First-principles data

We ran r2SCAN molecular dynamics on the recoil ejection of O from the surface of initially bare Ge(100), with buckled dimers (p(2×2)), then modified (added O: 3.1 per nm²) (kick along the outward normal to the O atom, which has 2 O-Ge bonds to the surface and lies 0.13 Å below the highest atom, 1.28 nm² cell at 0 K, one trajectory after a recoil of 7.963 eV) and found that its O restoring force (t = 66.34 fs) is 0.43 eV/Å and its O restoring force (t = 86.48 fs) is 0.17 eV/Å. When the recoil ejection of O from the surface of initially bare cubic TaN(100), then modified (N replaced by O: 1.3 per nm²) (outermost O atom with 1 O-Ta bond to the surface, 9.049 eV recoil along the outward surface normal, 0.77 nm² cell, 0 K, single trajectory) is calculated with r2SCAN molecular dynamics, the O restoring force (t = 5.51 fs) is 7.46 eV/Å, the O restoring force (t = 12.94 fs) is 3.72 eV/Å, the O restoring force (t = 23.48 fs) is 1.80 eV/Å, the O restoring force (t = 35.14 fs) is 0.94 eV/Å and the O restoring force (t = 51.83 fs) is 0.39 eV/Å.